Formula, Space group, System, Functional, Remark, Result
cubic zinc monosulfide, -, point defect Cr(Zn), r²SCAN, -, "unpaired electron number in the q = +2 state 2; unpaired electron number in the q = +1 state 3; unpaired electron number in the q = 0 state 4; unpaired electron number in the q = -1 state 5; Cr site-projected magnetic moment inside the PAW augmentation sphere, defect charge +2 2.15 μ_B; Cr site-projected magnetic moment inside the PAW augmentation sphere, defect charge +1 2.73 μ_B"
(111) surface of TiN with a full NH overlayer where the next nitrogen layer would lie, -, "F atom (bonded to Ti of the surface; accepting an H bond from N; one of 2 alike) of reacted F2 (split into 2 × F (on Ti)), areal coverage of 1.08 per square nanometer", PBEsol ΔSCF on r2SCAN+rVV10 geometries, not checked against measurements; an idealized termination; other products may be lower, "F 1s XPS BE shift (ref. F bonded to F in F₂ gas, adsorbate-free surface WF added) -10.45 eV"
the reaction Ni(CH3CH(CH3)NCHCHNC(CH3)CH3)* → Ni* + CH3CH(CH3)NCHCHNC(CH3)CH3* on Al-terminated Ni2Al3(10-11), -, -, rev-vdW-DF2, -, "d(Ni–N) at the transition state for the bond being cleaved 2.89 angstrom; ν‡ (magnitude of the imaginary frequency, fixed slab) 74 cm⁻¹; q_ads(TS), net Bader charge -4.06 e; ΔZPE‡ (forward) -0.03 eV"
the reaction IrCp(CO)2* → Ir(CO)2* + (Cp)* on Ir(111) precovered with 1.2 (Cp) per nm², -, 1.61 nm² cell, harmonic transition-state theory on RPBE//rev-vdW-DF2, "an adsorbate's ring lies on the surface, and has nearly left its metal; may be too fast, as any rise to the separated fragments isn't counted", log10(k_f/s⁻¹) at 200 °C 8.2; log10(k_f/s⁻¹) at 300 °C 9.1; log10(k_f/s⁻¹) at 400 °C 9.8
gas-phase dissociative ionization e⁻ + Cu(hfac)2 → Cu(hfac)⁺ + hfac + 2 e⁻, -, hfac: hexafluoroacetylacetonato, B2GP-PLYP-D3(BJ)//ωB97X-D3(BJ), not checked against measurements, thermochemical threshold at 0 K 12.44 eV
"Pca2₁ HfO₂ with 6.25% Ca on cation sites, compensated by vacancies on 3.12% of O sites", -, "film orientation (111), biaxial strain +2%, one Hf₃₀Ca₂O₆₂ SQS, switching path: uniform, via tetragonal", GGA-PBEsol, not checked against measurements; the tetragonal structure is distorted, "ferroelectric switching barrier 35.6 meV per formula unit; energy of the switched state relative to the initial state, with the dopant sites unchanged 29.3 meV per formula unit; spontaneous polarisation along c, taken as half the switched charge 39.2 μC cm⁻²"
P-4m2 phase of Si₃Ge with tin substituted for 1.04% of its silicon atoms (3.8×10²⁰ dopants per cm³), -, "ordered alloy, periodic neutral dopants, 2Si+2Ge neighbor site, undoped r2SCAN lattice parameters, site sym. mm2", r²SCAN, "not checked against measurements; another form is close in energy, and other methods may prefer it", relative change in lattice parameter c on relaxing the cell 0.154 %; lattice strain perpendicular to the c axis upon cell relaxation 0.153 %; linear lattice strain per unit dopant concentration 4.08 Å3; calculated bandgap variation arising from impurity-induced lattice strain alone 0.010 eV
divanadium nitride, P3̄1m, point defect Pd(V), r²SCAN, -, q_Bader(Pd) -0.41 e; local magnetic moment on Pd 0 μ_B; relaxation volume ΔV_rel 4.0 Å3; shortest Pd-N interatomic distance 2.08 angstrom; shortest Pd-V interatomic distance 2.67 angstrom
indium gallium zinc oxide, P2/m, "(N(O) + Sn(In)) complex, cation-ordered cell, In site with 6 O neighbours (mean In–O 2.19 Å), O site with 1 Ga + 3 In neighbours (mean 2.15 Å), total moment 1 μB at q = +1 and 0 μB at q = 0", HSE06, the pair isn't bound at some charges; such values missed their lab check, "reorganization energy in charge state +1, from the optimized geometry of charge state 0 0.94 eV; Huang–Rhys factor S for relaxation in charge state +1 from the geometry of charge state 0 29; effective vibrational energy ħΩ of the charge +1 state along the +1/0 configuration coordinate 27 meV; reorganization energy in charge state 0, from the optimized geometry of charge state +1 1.10 eV; Huang–Rhys factor S for relaxation in charge state 0 from the geometry of charge state +1 31; effective vibrational energy ħΩ of the charge 0 state along the +1/0 configuration coordinate 31 meV"
monoclinic zirconium(IV) oxide, P2₁/c, "point defect In(Zr), charge 0, spin 1/2, about C1 symmetry, nucleus: O with 2 Zr at 2.09 to 2.13 Å and 1 O at 2.33 Å, with the most spin", r2SCAN on HSE06 geometries, "a lower, rearranged state exists", e²qQ/h for ¹⁷O -10.7 MHz; atomic spin population (Voronoi partitioning) 0.588 electrons
clean (0001) surface of ruthenium, -, "band of the C-O stretch of O bonded to C and Ru (the higher in wavenumber of 2 such; one mode per cell) at the reacting site after the step Cu(acac)2 → Cu(acac)* + acac*, slab model with a cell area of 1.0 nm²", r2SCAN+rVV10, the product may have lower forms, "bond length averaged over the stretching bonds 1.254 angstrom; interatomic force constant along the bond axis, from the Cartesian Hessian 45.9 eV/Å²; participation of the named motion in the band 79 %"
"gas-phase abstraction by F from Al(CH₃CH(CH₃)O)(CH₃)₂, giving Al(CH₃CH(CH₂)O)(CH₃)₂ + HF", -, -, r2SCAN-D4//ωB97X-D3(BJ), -, ΔH_rxn at 298 K -146.8 kJ/mol
baddeleyite-type hafnium(IV) oxide, -, "(W(Hf) + Oᵢ) complex, charge +1, spin 1/2, about C1 symmetry, nucleus: Hf with 8 O at 2.02 to 2.48 Å, 2.17 Å from the atom with the most spin", HSE06, this charge is never the stable one; the isotropic part lacks core polarization, ¹⁷⁷Hf A-tensor eigenvalue of smallest magnitude -19.6 MHz; ¹⁷⁷Hf HFC principal value A_ii (second largest in magnitude) -20.6 MHz; principal component of A(¹⁷⁷Hf) with the largest absolute value -22.2 MHz
a single Rh adatom on monolayer h-BN, -, -, rev-vdW-DF2, the same calculation in r2SCAN+rVV10 missed its lab check on metal adatoms, atomic adsorption energy with respect to the isolated atom (negative means binding) -1.355 eV
amorphous In-Zn-O with In:Zn = 5:1, -, "In atom (bonded to 5 O; 3.75 Å from the defect) at an O vacancy (charge 0; the missing O was bonded to 3 In; nearest metals In at 1.6 Å, In at 1.7 Å, In at 2.0 Å and In at 3.8 Å)", r²SCAN, "such values missed their lab check, which had only other elements; a learned potential made the glass; the sign means little, as η is near 1", C_Q(¹¹⁵In) 89 MHz; electric field gradient asymmetry parameter 0.98
(101)-oriented alpha-cristobalite SiO₂ with 4.9 Q3 Si-OH surface sites per nm², -, "gain peak (mostly the O-H stretch of hydrogen-bonded OH bonded to Si) in the infrared difference spectrum (after less before, reacting groups only, field normal to the surface, 20 cm-1 line width) of the step O-SiMe3* + WF6 → O-WF5* + SiMe3F (earlier: SiMe3(NMe2) binds at O-H and loses NMe2 as HNMe2), slab model with a cell area of 1.6 nm²", r2SCAN+rVV10, not checked against measurements; the product may have lower forms, "IR intensity increase ΔI per cell, as one line of the same peak height 20 km/mol"